Computed values

Compound	Symmetry	System	Method	Remark	Result
ferroelectric Pca2_1 Hf$_{0.5}$Zr$_{0.5}$O$_2$(001) film sandwiched between O-terminated RuO$_2$(100) electrodes under short-circuit conditions	-	8 cation planes thick, ordered alloy, rutile RuO2 strained to fit the film, abrupt single-domain model, polarization counted from cubic fluorite, with 1/2 O added for each outermost cation at its top interface, polarized away from the top interface, at the interface that the polarization points toward	r²SCAN+rVV10	not checked against measurements; the film became distorted at an interface; the film reconstructed here	areal density of Zr(film)–Ru(electrode) contacts 7.6 per nm²; shortest Zr(film)–Ru(electrode) distance 2.97 angstrom; average Zr(film)–Ru(electrode) bond length 3.25 angstrom
adsorbate-free Ge(100) with tilted dimers in a p(2×2) arrangement	-	band of the rock of CH3 bonded to N (mixed with the rock of CH3 bonded to C; N-C stretch of CH2 bonded to C and N; the higher in wavenumber of 2 such; 6 modes per cell) at the reacting site after the step Hf(NEtMe)4 → Hf(NEtMe)3* + NEtMe*, 1.3 nm² cell	r²SCAN+rVV10	not checked against measurements; the product may have lower forms	IR intensity per cell with the field normal to the surface 38 km/mol
non-crystalline In-Ga oxide of metal composition In:Ga = 3:1	-	O atom (of a hydroxyl; neighbours Ga at 2.08 Å (which has 6 O), In at 2.14 Å (5 O), Ga at 2.16 Å (5 O); H at 0.992 Å; 0.99 Å from the defect) at interstitial H (charge +1; as a hydroxyl; nearest metals In at 2.6 Å, Ga at 2.6 Å, Ga at 2.7 Å, In at 2.9 Å and In at 2.9 Å), 1 eV broadening, energy scale calibrated to ZnO's measured peak	LAK with a full core hole on r²SCAN geometries	such values missed their lab check; a learned potential made the glass	O K-edge XANES onset energy at σ = 0.25 Mb 533.91 eV; centroid energy of the O K-edge absorption spectrum between 528 and 548 eV 539.56 eV; 1st peak energy in O K-XANES (of 2 peaks) 537.3 eV; O K-edge absorption peak energy (2nd of 2 peaks) 540.1 eV
2H-aluminum nitride	-	hafnium–scandium defect pair (Hf$_{\mathrm{Al}}$–Sc$_{\mathrm{Al}}$), charge -1, spin 1, about Cs symmetry, nucleus: Al with 4 N at 1.88 to 1.90 Å, 5.39 Å from the atom with the most spin, mean of 2 alike	r²SCAN on HSE06 geometries	the isotropic part lacks core polarization	isotropic component of the aluminum-27 hyperfine interaction 5.17 MHz; b(²⁷Al) = (A$_∥$ − A$_{iso}$)/2 0.34 MHz
carbon (C)	Fd$\bar{3}$m	aluminum–vacancy pair (Al$_{\mathrm{C}}$–V$_{\mathrm{C}}$), net spin 2 μB at charge -1 and 1 μB at charge -2	HSE06 hybrid DFT	-	transition level ε(2-/-) measured from the VBM 2.84 eV; transition level ε(2-/-) measured down from the CBM 2.45 eV
SiH3Cl adsorbed on Ni/Si-terminated NiSi(111) precovered with 1.9 acac per nm²	-	1.54 nm² cell, acac: acetylacetonate	rev-vdW-DF2	this method missed its lab check on clean surfaces	ΔE$_{ads}$ (negative for stable adsorption) -0.46 eV
formation of [WO$_2$(C$_2$HO$_4$)(C$_2$O$_4$)(H$_2$O)]⁻ and H$_2$O from [WO$_2$(C$_2$O$_4$)(OH)(H$_2$O)]⁻ and C$_2$H$_2$O$_4$ in aqueous media	-	ligand, in any protonation state: oxalate	ωB97M-V/SMD//B3LYP-D4 with 12 explicit outer waters	not checked against measurements, and ωB97M-V/SMD's mean absolute error on binding constants is 2.5 log units; a structure keeps a stray imaginary mode; a species may have a lower form	log_10 K (25 °C) -6.4; standard-state reaction Gibbs free energy (25 °C) 36.3 kJ/mol
Cl interstitial in amorphous In-Ga-O (In:Ga = 1:5)	-	at a site where it rests at charge -1 as a chloride ion, with Cl bonded to In at 2.52 Å, Ga at 2.66 Å, Fermi level at the conduction band minimum, against ½Cl2	DD-PBE0	a learned potential made the glass; not checked against measurements; one site in one model; includes a lasting rearrangement of the glass	formation energy in charge state -1 -1.67 eV
cobalt (Co)	Fm$\bar{3}$m	Br–vacancy complex, ferromagnetic, Br next to 12 Co, including the vacancy's formation, Br taken from Br2 gas	RPBE	not checked against measurements	solution energy without ZPE correction 3.12 eV; heat of solution with zero-point correction 3.13 eV
3C-SiC	F-43m	P on Si's site next to a vacancy of Si, 3C polytype, charge -1, spin 1, about Cs symmetry, nucleus: Si with 4 C at 1.83 to 1.91 Å, 1.83 Å from the atom with the most spin, mean of 2 alike	r²SCAN on HSE06 geometries	-	N↑ − N↓ in the atom's Voronoi cell 0.006 electrons
N-doped 4H-SiC (P6₃mc, 0.781% of Si sites substituted, 3.8×10²⁰ cm⁻³)	-	periodic array of neutral dopants, site beside 4 C (quasi-cubic), at the undoped r2SCAN lattice, site symmetry m	r2SCAN meta-GGA	not checked against measurements; another form is close in energy, and other methods may prefer it	average distance from N to its nearest neighbors 1.800 angstrom; shortest nearest-neighbour bond length at the nitrogen atom 1.593 angstrom; maximum nearest-neighbour distance of N 2.413 angstrom; N off-centering distance 0.31 angstrom; spin magnetic moment per dopant atom 1 Bohr magnetons; mean nearest-neighbour distance at the substitution site in the pristine host 1.885 angstrom
gas-phase ligand metathesis Sb(N(CH$_3$)$_2$)3 + Si$_2$H$_6$ → SbH(N(CH$_3$)$_2$)2 + CH$_3$N(CH$_3$)SiH$_2$SiH$_3$	-	-	ωB97X-D3(BJ)	-	activation entropy ΔS‡ at 298 K and 1 bar for the singlet pathway from isolated reactants -188.9 J/(mol K); zero-point energy correction to the activation enthalpy from separated reactants (singlet pathway) 8.1 kJ/mol
diffusion of the pair of substitutional S and a vacancy on Rh sites along the Σ3 (112)[1$\bar{1}$0] symmetric tilt grain boundary in CsCl-type RhAl	-	-	DFT (PBEsol)	not checked against measurements	barrier height for diffusive migration along [1$\bar{1}$0] 3.75 eV
the reaction H2O* + F* → HF* + OH* on Ru(0001) precovered with 11.8 F per nm²	-	1.02 nm² cell	optB88-vdW//rev-vdW-DF2	the same calculation in rev-vdW-DF2 missed its lab check on clean surfaces' barriers	E$_{TS}$ − E$_{IS}$, with the reactants adsorbed separately as the initial state 1.03 eV
second transition state in the aqueous cleavage of the Si-N bond of Si(NH$_2$)$_2$(OH)-NH$_2$ (a silicon nitride cluster model) by HF with H$_3$PO$_4$	-	3 further explicit waters, etchant at 1 mol/L, its parts already together, associative path; at this point: 2 H transfers	B3LYP-D4/C-PCM	-	Si–N distance to the leaving group 1.979 angstrom; imaginary frequency magnitude 514 1/cm
the aqueous equilibrium [BaF(H2O)7]⁺ ⇌ [BaF(OH)(H2O)4] + 2 H2O + H⁺	-	-	ωB97M-V/SMD//B3LYP-D4 with no outer waters and a literature proton hydration energy	this method missed its lab check; the method's mean absolute error on like measurements is 4.1 log units	pK_a at 25 °C 16.3; standard-state reaction Gibbs free energy (25 °C) 93.0 kJ/mol
monoclinic ZrO2	P21/c	Cl on O's site next to a vacancy of O, charge 0, spin 1/2, on the O site with 3 Zr at a mean 2.09 Å and the O site with 3 Zr at a mean 2.09 Å, about C1 symmetry, nucleus: Zr with 7 O at 2.07 to 2.27 Å, 3.09 Å from the atom with the most spin	r²SCAN on HSE06 geometries	hardly checked against measurements for such a metal; the orbital term is left out, and may be large; the isotropic part lacks core polarization; in a test radical the isotropic part was over 25% off the all-electron value	Zr-91 spin-dipolar hyperfine constant A$_{dip}$ (A∥ = A$_{iso}$ + 2A_dip) -6.99 MHz
diamond cubic Si	Fd-3m	As on Si's site next to interstitial Cl, net spin 1 μB at charge +1 and 0 μB at charge 0, in a metastable form at charge +1	r2SCAN meta-GGA	it has rearranged away from the named sites; one charge is never the lowest (negative U); one charge would lose its carrier to a band	total mass-weighted distortion ΔQ (+1/0) 3.09 amu^½ Å; maximum atomic displacement between charge states +1 and 0 0.30 angstrom
α-cristobalite SiO$_2$(101) slab bearing 4.9 single silanols (≡Si-OH) per square nanometer of surface	-	band of the O-H stretch of weakly hydrogen-bonded OH bonded to Si (one mode per cell) at the reacting site before the step O-MoCl4* + H2O → O-MoCl3(OH)* + HCl (earlier: MoCl5 binds at O-H and loses Cl as HCl), 1.6 nm² cell	r²SCAN+rVV10	not checked against measurements	IR intensity per cell with the field normal to the surface 9.3 km/mol
non-crystalline In-Zn oxide of metal composition In:Zn = 1:5	-	Zn atom (bonded to 4 O; 3.33 Å from the defect) at an O vacancy (charge 0; the missing O was bonded to 2 In and 2 Zn; nearest metals In at 1.5 Å, Zn at 2.0 Å, In at 2.5 Å, Zn at 2.5 Å and Zn at 3.3 Å)	HSE06 on r²SCAN geometries	such values missed their lab check; a learned potential made the glass; includes a lasting rearrangement of the glass	zinc-67 quadrupolar coupling C_Q 20.6 MHz
Ga dangling bond with three N back-bonds plus an added S atom near the interface between SiO$_2$ and the polar faces of GaN	-	0.7 Å into the GaN from interface 1, the Ga face, (0001), of GaN against SiO2	r2SCAN meta-GGA	one site in one model; a lower structure may be missing; the passivant also bonds to other atoms; the same calculation in HSE06 missed its lab check	+1/-1 CTL relative to the GaN VBM 1.30 eV
HF$_2$⁻-induced splitting of SiF$_3$-OSiH$_3$ (SiO$_2$ model cluster) at its Si–O bond under aqueous conditions	-	4 further explicit waters, etchant at 1 mol/L, a second alternative to the lowest path found, associative path	LC-ωPBE-D3(BJ)/SMD//B3LYP-D4	this method missed its lab check; rough, as a constrained structure stands in for a saddle	free energy of activation ΔG$_{act}$ (25 °C, max. rise from reactants or any prior minimum) 33.5 kJ/mol
non-crystalline In–Ga–Zn oxide with [In]:[Ga]:[Zn] = 1:4:1	-	O atom (bonded to 1 Ga and 2 Zn; 3.94 Å from the defect) at an O vacancy holding one H (charge +1; as H on metal; the missing O was bonded to 2 Ga and 1 Zn; nearest metals Ga at 1.9 Å, Ga at 1.9 Å, Zn at 2.3 Å, Zn at 3.6 Å and Zn at 3.7 Å)	r2SCAN meta-GGA	not checked against measurements; a learned potential made the glass; without the cell's charged background, about 0.2 eV higher per unit of positive charge; with the core hole its sign may differ	initial-state O 1s binding energy relative to the average for oxygen in the defect-free film -0.57 eV; initial-state O 1s core-level binding energy shift relative to the same atom in the defect-free structure 0.09 eV
subsurface interstitial C under the Sc-terminated ScSi(010) surface	-	axes c < a < b, 1.7 C atoms/nm², most stable site up to 2.15 Å deep	RPBE on rescaled rev-vdW-DF2 geometries	the same calculation in rev-vdW-DF2 missed its lab check on pure metals; a host atom moved far off its site	energy of absorption of carbon with respect to gaseous CH$_4$ minus 2 H$_2$ (negative when exothermic) 2.36 eV; energy relative to the adsorbed state C* -0.43 eV
amorphous Ga-Zn oxide (Ga:Zn = 2:1)	-	O atom (neighbours Ga at 1.88 Å (which has 4 O), Zn at 2.01 Å (4 O), Zn at 2.03 Å (4 O), Zn at 2.03 Å (4 O)), defect-free, quenched sample 4, 1 eV broadening, energy scale calibrated to ZnO's measured peak	LAK with a full core hole on r²SCAN geometries	such values missed their lab check; a learned potential made the glass	O K-edge XANES onset energy at σ = 0.25 Mb 532.88 eV; centroid energy of the O K-edge absorption spectrum between 528 and 548 eV 538.29 eV; 1st peak energy in O K-XANES (of 3 peaks) 534.7 eV; O K-edge absorption peak energy (2nd of 3 peaks) 538.4 eV; O K-edge absorption peak energy (3rd of 3 peaks) 544.2 eV
hydroxylated α-Al$_2$O$_3$(0001) with a bridging OH density of 15.3 nm⁻²	-	band of the symmetric Si-Cl stretch of Cl bonded to Si (mixed with the motion of the slab's own bonds; one mode per cell) at the reacting site after the step O-H* + SiCl4 → O-SiCl3* + HCl, 1.4 nm² cell	r²SCAN+rVV10	such values missed their lab check in r2SCAN+rVV10; the product may have lower forms; less sure, as it couples to atoms that were held	harmonic wavenumber 440 1/cm; harmonic wavenumber ν̃ of the deuterated analogue (D instead of H) 445 1/cm
hydrogen loss from adsorbed N$_2$H$_4$ (N$_2$H$_4$* → NH$_2$NH* + H*) on the Rh(211) slab carrying 1.7 preadsorbed C5H4Me groups per nm²	-	1.78 nm² cell	RPBE//rev-vdW-DF2	the layer has a lower arrangement that the search missed; the clean surface's cell may differ in width	TS energy shift, covered minus clean surface, gas-referenced 0.14 eV
C_N centre near the interface of Al$_2$O$_3$-capped GaN(0001)	-	6.1 Å into the GaN from interface 2, the N face, (000-1), of GaN against Al2O3	HISS	one site in one model; shallow levels aren't counted	equilibrium trap charge state with the Fermi level at E$_v$ of GaN 1 e; most stable defect charge when the Fermi energy is at the bottom of the GaN conduction band -1 e
interstitial Ga in amorphous La$_2$Si$_2$O$_7$	-	mean over cells' lowest sites	r²SCAN+rVV10 on r²SCAN geometries	not checked against measurements; a learned potential made the glass	transition level ε(+/3+) measured from the VBM 2.81 eV; transition level ε(0/+) measured from the VBM 3.83 eV
clean (110) surface of InP	-	Cl atom (in Cl2HSi; bonded to Si; one of 2 alike) of reacted SiHCl3 (split into Cl2HSi (on P) and Cl (on In)), coverage 0.68 per nm²	r²SCAN on r²SCAN+rVV10 geometries	other products may be lower	atoms-in-molecules (AIM) charge on Cl in the ground state -0.75 e; net Bader charge of the core-ionized chlorine atom, core-hole charge included -0.03 e; screening electrons gained by the adsorbate with the core hole (Bader count, which overstates charge transfer) 0.35
iridium monosilicide (IrSi)	Pnma	vacancy-mediated molybdenum diffusion, on Ir's site, paired with a vacancy of Ir, axes b < a < c, rich limits set by the pure elements or spontaneous vacancies, ignoring other compounds	optB86b-vdW on r²SCAN geometries	the same calculation in r2SCAN missed its lab check; an upper bound; diffusion in real samples may be far faster	activation energy of diffusion with equilibrium vacancies, Ir-rich 4.24 eV; activation energy of diffusion with equilibrium vacancies, Si-rich 2.95 eV
TiBr$_4$ adsorbed on the C$_2$H$_5$-precovered Al-terminated Al$_3$Ti(110) surface (5.7 C$_2$H$_5$/nm²)	-	1.4 nm² cell	rev-vdW-DF2	-	longest Ti-Br bond length in the adsorbate 2.34 angstrom